DFT results

the reaction Ir(C2H4)2(acac)* → Ir(C2H4)(acac)* + C2H4* on Ir(111) precovered with 5.6 NH per nm² (1.61 nm² cell, acac: acetylacetonate) was studied in rev-vdW-DF2 (remark: this method missed its lab check on clean surfaces' barriers; the layer has a lower arrangement that the search missed; the layer rearranges into a higher form than its reference, and a lower one may exist; the search may have missed a lower arrangement of the layer; the clean surface's value is doubtful; it binds differently on the clean surface), where its ΔE_a,app (covered − clean), with gas-phase reference states equals 1.76 eV.

Within RPBE//rev-vdW-DF2, the elementary step NH3* + Br* ⟶ NH2* + HBr* on Br-precovered Mo(321) at 6.3 Br per nm² (1.11 nm² cell) (remark: it binds differently on the clean surface; the clean surface's value is doubtful) is found to have a ΔE_a,app (covered − clean), with gas-phase reference states of 1.69 eV.

the reaction Rh(hfac)(CO)2* → Rh(CF3C(O)CC(CF3)O)(CO)2* + H* on Rh(211) precovered with 5.6 Al per nm² (1.78 nm² cell, hfac: hexafluoroacetylacetonate) was studied in r²SCAN+rVV10//rev-vdW-DF2 (remark: the same calculation in rev-vdW-DF2 missed its lab check on clean surfaces' barriers; the barrier may be too low, as DFT didn't follow the whole path; the slab's lower magnetic state isn't used; it binds differently on the clean surface), where its ΔE_a,app (covered − clean), with gas-phase reference states equals -0.58 eV.

the transfer of one hydrogen atom from (CH3)3CNH2* to the surface, leaving CH3C(CH2)(CH3)NH2*, on Ru(0001) initially covered with 1.9 Cp rings/nm² (1.59 nm² cell) was studied in optB88-vdW//rev-vdW-DF2 (remark: the same calculation in rev-vdW-DF2 missed its lab check on clean surfaces' barriers; the clean surface's cell may differ in width), where its ΔE_a,app (covered − clean), with gas-phase reference states equals 0.41 eV.